First-principles data

PBEsol on HSE06 geometries predicts that N on O's site next to N on O's site in MgO (Fm-3m) (charge -1, spin 1/2, about D2h symmetry) has a total spin population on the Mg atoms of 0.07 electrons, a total spin population on the N atoms of 0.83 electrons and a total spin population on the O atoms of 0.10 electrons.